Formula, System, Functional, Partial atomic charge (Hirshfeld) on Rh in product 1 [e], r(Cl–H) for the bond formed in the second product [angstrom], Mayer's bond order for the new chlorine-hydrogen bond in the second-listed product, Hirshfeld atomic charge of Cl in the second reaction product [e]
gas-phase abstraction Rh(MeCp)(chd) + Cl → Rh(cyclo[C(CH2)CHCHCHCH])(chd) + HCl, "chd: 1,3-cyclohexadiene", ωB97X-D3(BJ), 0.33, 1.28, 0.99, -0.13